Computed values

ωB97M-V/C-PCM//B3LYP-D4 with no outer waters and a literature proton hydration energy gives the aqueous equilibrium [MoO2(HPO4)(OH)(H2O)2]⁻ ⇌ [MoO2(PO4)(OH)(H2O)]²⁻ + H2O + H⁺ (ligand, in any protonation state: phosphate) (remark: the same calculation in ωB97M-V/SMD missed its lab check) an acid dissociation constant (pKa) at 25 °C of 5.4.